{"compound": "MgZnGa", "space_group": "Imm2, No. 44", "method": "DFT (PBEsol)", "density ρ [g/cm³]": 5.13, "total DOS at the Fermi energy [per eV per atom]": 0.33}
{"compound": "MgGa2Se4", "space_group": "P-3m1, No. 164", "method": "r²SCAN+rVV10", "density ρ [g/cm³]": 4.74, "decomposition energy ΔEd (compound minus competing phases) [meV per atom]": 9, "cohesion energy [eV/atom]": 3.59}
{"compound": "Na2ZnCl4", "space_group": "Pnma, No. 62", "method": "r²SCAN+rVV10", "density ρ [g/cm³]": 2.48, "decomposition energy ΔEd (compound minus competing phases) [meV per atom]": -12, "cohesion energy [eV/atom]": 3.16}
{"compound": "LiGa2SbO6", "space_group": "R3, No. 146", "method": "DFT (PBE)", "density ρ [g/cm³]": 5.75, "decomposition energy ΔEd (compound minus competing phases) [meV per atom]": 41, "cohesion energy [eV/atom]": 4.53}
{"compound": "LiLa2Ru", "space_group": "Fm-3m", "method": "DFT (r2SCAN)", "density ρ [g/cm³]": 6.65, "decomposition energy ΔEd (compound minus competing phases) [meV per atom]": 128, "cohesion energy [eV/atom]": 4.05, "total DOS at the Fermi energy [per eV per atom]": 0.62}
{"compound": "NaLiBe2F6", "space_group": "Pbca, No. 61", "method": "DFT (r2SCAN)", "density ρ [g/cm³]": 2.72, "decomposition energy ΔEd (compound minus competing phases) [meV per atom]": -9, "cohesion energy [eV/atom]": 4.92}
{"compound": "Na2LiAlH6", "space_group": "Fm-3m", "method": "r²SCAN+rVV10", "density ρ [g/cm³]": 1.49, "decomposition energy ΔEd (compound minus competing phases) [meV per atom]": -11, "cohesion energy [eV/atom]": 2.48, "expt.": "density 1.405 g/cm³"}
{"compound": "LiCaPdH3", "space_group": "P63/m, No. 176", "method": "DFT (r2SCAN)", "density ρ [g/cm³]": 3.44, "cohesion energy [eV/atom]": 2.93, "total DOS at the Fermi energy [per eV per atom]": 0.061}
{"compound": "Ca2ZnGe2", "space_group": "P4/mbm, No. 127", "method": "DFT (r2SCAN)", "density ρ [g/cm³]": 4.31, "cohesion energy [eV/atom]": 3.21, "total DOS at the Fermi energy [per eV per atom]": 0.313}
{"compound": "IrSnAs", "space_group": "F-43m, No. 216", "method": "DFT (r2SCAN)", "density ρ [g/cm³]": 10.78, "decomposition energy ΔEd (compound minus competing phases) [meV per atom]": 274, "cohesion energy [eV/atom]": 4.57, "total DOS at the Fermi energy [per eV per atom]": 0.46}
{"compound": "NiAlSi2", "space_group": "P3m1, No. 156", "method": "r²SCAN+rVV10", "density ρ [g/cm³]": 3.85, "decomposition energy ΔEd (compound minus competing phases) [meV per atom]": 17, "cohesion energy [eV/atom]": 4.95, "total DOS at the Fermi energy [per eV per atom]": 0.26}
{"compound": "CaPb", "space_group": "P4/mmm, No. 123", "method": "DFT (r2SCAN)", "density ρ [g/cm³]": 6.98, "decomposition energy ΔEd (compound minus competing phases) [meV per atom]": -40, "cohesion energy [eV/atom]": 3.11, "total DOS at the Fermi energy [per eV per atom]": 0.33}
{"compound": "LaAlSi", "space_group": "P-6m2, No. 187", "method": "DFT (r2SCAN)", "density ρ [g/cm³]": 4.64, "decomposition energy ΔEd (compound minus competing phases) [meV per atom]": 12, "total DOS at the Fermi energy [per eV per atom]": 0.23}
{"compound": "B2 LuZn", "space_group": "Pm-3m, No. 221", "method": "DFT (r2SCAN)", "density ρ [g/cm³]": 9.63, "decomposition energy ΔEd (compound minus competing phases) [meV per atom]": -66, "cohesion energy [eV/atom]": 3.28, "total DOS at the Fermi energy [per eV per atom]": 0.63}
{"compound": "NbIr2B2", "space_group": "Cc, No. 9", "method": "DFT (r2SCAN)", "density ρ [g/cm³]": 14.36, "cohesion energy [eV/atom]": 7.15, "total DOS at the Fermi energy [per eV per atom]": 0.38}
{"compound": "MoO3", "space_group": "P31c", "method": "r²SCAN+rVV10", "density ρ [g/cm³]": 3.74, "cohesion energy [eV/atom]": 5.69, "expt.": "MoO3 (Pnma): density 4.7 g/cm³ (298 K); MoO3 (rhombic, Pnma): cohesive energy 5.5367 eV per atom (0 K)"}